DFT results

CMo2 (P-3m1)
functional: PBEsol+DMFT
largest paramagnetic-state d-shell local moment at long times: 0.047 μ_B
largest unscreened (instantaneous) d-shell local moment: 1.749 μ_B
mass enhancement m*/m: 1.105

Sc2Ni2Zn (Immm)
functional: PBEsol+DMFT
largest paramagnetic-state d-shell local moment at long times: 0.000 μ_B
largest unscreened (instantaneous) d-shell local moment: 0.987 μ_B
mass enhancement m*/m: 1.079

TiIrAgAl6 (P4mm)
functional: PBEsol+DMFT
largest paramagnetic-state d-shell local moment at long times: 0.180 μ_B
largest unscreened (instantaneous) d-shell local moment: 1.692 μ_B
mass enhancement m*/m: 1.082

MgMnPd4Au2N2 (I4/mmm)
functional: PBEsol+DMFT
remark: not the ground state
largest paramagnetic-state d-shell local moment at long times: 3.729 μ_B
largest unscreened (instantaneous) d-shell local moment: 3.866 μ_B